According to harmonic transition-state theory on RPBE//rev-vdW-DF2, RuO(C6H6)* → RuO* + C6H6* on Ru(0001) (remark: an adsorbate's ring lies on the surface, and has nearly left its metal) has a log10 of the forward rate constant in s⁻¹ at 200 °C of 9.6, a log10 of the forward rate constant in s⁻¹ at 300 °C of 10.2 and a log10 of the forward rate constant in s⁻¹ at 400 °C of 10.6. According to transition-state theory on PBEsol, an isolated Al adatom at the B-type step (triangular microfacet) on Hf(0001) (remark: the same calculation in r2SCAN+rVV10 missed its lab check on barriers) has a Γ_hop per path on the terrace at 25 °C of 1.1e+08 s⁻¹, a Γ_hop per path on the terrace at 100 °C of 9.4e+08 s⁻¹, a Γ_hop per path on the terrace at 250 °C of 1.1e+10 s⁻¹ and a Γ_hop per path on the terrace at 400 °C of 4.4e+10 s⁻¹. According to DFT-HSE06, the Al_Ga-Fe_Ga associate in hexagonal gallium(III) nitride (charge 0, spin 5/2, about C1 symmetry, nucleus: Al with 4 N at 1.89 to 1.91 Å, part of the defect, 3.18 Å from the atom with the most spin) has an aluminum-27 nuclear quadrupole coupling eQV_zz/h of 0.85 MHz, an asymmetry parameter η of 0.55, a net spin within the atom's Voronoi cell of 0.010 electrons, a site-projected net spin of s character (PAW sphere) of 0.001 electrons, a p-orbital spin population in the atom's PAW sphere of 0.003 electrons and an atomic d spin population ρd (PAW sphere) of 0.003 electrons. According to DFT-r2SCAN, Pd on Ru's site in amorphous Ru50Zr50 (mean over sites) (remark: not checked against measurements; a learned potential made the glass) has an energy of substitution with Pd and Ru chemical potentials taken from the bulk elements of -0.61 eV. According to DFT-r2SCAN, an O atom (bonded to 2 In and 2 Zn; 3.61 Å from the defect) at interstitial H (charge +1; as a hydroxyl; nearest metals In at 2.6 Å, Zn at 2.6 Å, In at 2.6 Å, In at 2.7 Å and In at 3.2 Å) in amorphous oxide of In and Zn in the atomic ratio 1:1 (remark: not checked against measurements; a learned potential made the glass; without the cell's charged background, about 0.2 eV higher per unit of positive charge; with the core hole its sign may differ) has an O 1s binding energy shift without final-state effects, relative to the O average in the defect-free film of -0.14 eV and an initial-state O 1s core-level binding energy shift relative to the same atom in the defect-free structure of 0.41 eV. At the RPBE on rescaled rev-vdW-DF2 geometries level, an atomic F overlayer on Ti5Si3(0001) with mixed Si/Ti termination (F at a coverage of 10.4 × 10¹⁸ atoms m⁻²) (remark: the same calculation in rev-vdW-DF2 missed its lab check on pure metals; metastable, as a structure with one of the layer's atoms under the surface lies lower) shows an E_ads per F atom vs. gas-phase HF − ½ H2, negative when exothermic of -1.15 eV. According to optB88-vdW//rev-vdW-DF2, the elementary step cyclo[C(CH2CH3)(SiH3)CHCHCHCH]* → C5H4Et* + SiH3* on the CoSi2(110) surface terminated by both cobalt and silicon (remark: not checked against measurements) has a ΔE_rxn (species adsorbed separately) of -0.66 eV. According to ωB97M-V/SMD//B3LYP-D4, the first transition state in the aqueous cleavage of the Si-N bond of SiCl(OH)2-NHSiH3 (a cluster model of nitride with leftover Cl) by F⁻ with NH4⁺ (3 further explicit waters, etchant at 1 mol/L, its parts already together, associative path; at this point: Si-F forms) has a bond order (Wiberg) of the Si–N linkage to the departing fragment of 0.79, an IAO net charge q(Si) of the central atom of 1.72 e, an IAO charge q(N) of the leaving atom of -1.19 e and a Wiberg bond order (WBO) of the forming silicon–fluorine bond of 0.13.